Compound; Symmetry; System; Theory; Remark; Average volume per atom [Å3/atom]
Sc3Pd2Hg; P4/mmm; -; HSE06 hybrid DFT; -; 19.2
Hg3S2Se; P63mc; at a pressure of 2 GPa; r2SCAN meta-GGA; -; 26.4
GaAl2P3; Cc; under uniaxial strain of +2% in the [100] direction; SevenNet-0 (machine-learned potential); -; 21.0
In2Al2NAs3; Pmm2; +1% uniaxial strain along [001]; GFN1-xTB (tight binding); doubtful: it relaxed to a cell whose proportions differ from the given one's by over 8%; 20.4
In6N4PAs; P3m1; at a pressure of 4 GPa; MACE-MPA-0 (machine-learned potential); -; 18.6
Ni5S5O3; Cm; -; DFT (PBEsol); -; 12.8
In5Ga3Se7S; P3m1; -; HSE06+D3; -; 27.7
MgY2S3; P-3m1; -; HSE06 hybrid DFT; -; 19.9